Nd3AsSe3 [#161] / r2SCAN+rVV10 / ρ_calc: 7.00 g cm⁻³ / ΔE vs. competing phases: 5 meV/atom
Hf2Sb [#139] / r2SCAN / ρ_calc: 12.12 g cm⁻³ / ΔE vs. competing phases: 39 meV/atom / cohesive energy of the solid: 5.58 eV atom⁻¹ / density of states at the Fermi level: 0.63 per eV per atom
LiHg2 [#191] / r2SCAN / ρ_calc: 10.56 g cm⁻³ / ΔE vs. competing phases: 35 meV/atom / cohesive energy of the solid: 1.08 eV atom⁻¹ / density of states at the Fermi level: 0.30 per eV per atom
NaTl2CrF6 [#225] / r2SCAN+U / ρ_calc: 6.66 g cm⁻³ / ΔE vs. competing phases: -38 meV/atom
Ba16Pt8O23Se [Amm2] / r2SCAN / ρ_calc: 7.94 g cm⁻³ / ΔE vs. competing phases: 41 meV/atom / cohesive energy of the solid: 5.17 eV atom⁻¹
Lu5Sc5Ir8Si20 [#38] / r2SCAN / ρ_calc: 8.33 g cm⁻³ / ΔE vs. competing phases: 19 meV/atom / cohesive energy of the solid: 5.94 eV atom⁻¹ / density of states at the Fermi level: 0.36 per eV per atom
CsTi4Mo6In4 [#123] / PBEsol / ρ_calc: 6.96 g cm⁻³ / ΔE vs. competing phases: 117 meV/atom / density of states at the Fermi level: 0.65 per eV per atom
Hg2Cd3SeS4 [#119] / r2SCAN+rVV10 / ρ_calc: 6.06 g cm⁻³ / ΔE vs. competing phases: 20 meV/atom / cohesive energy of the solid: 2.60 eV atom⁻¹
Li3Mg2Zn2NbS8 [#81] / SCAN / ρ_calc: 2.69 g cm⁻³
NaSr2BiTe [#129] / r2SCAN+rVV10 / ρ_calc: 5.08 g cm⁻³ / ΔE vs. competing phases: 39 meV/atom / cohesive energy of the solid: 3.34 eV atom⁻¹
Mn3Pd2 [#47] / r2SCAN+rVV10 / ρ_calc: 8.60 g cm⁻³ / ΔE vs. competing phases: 31 meV/atom / cohesive energy of the solid: 4.26 eV atom⁻¹ / density of states at the Fermi level: 0.47 per eV per atom
Ti2CO [P4/nmm] / r2SCAN / ρ_calc: 5.13 g cm⁻³ / ΔE vs. competing phases: 102 meV/atom / cohesive energy of the solid: 6.81 eV atom⁻¹ / density of states at the Fermi level: 0.44 per eV per atom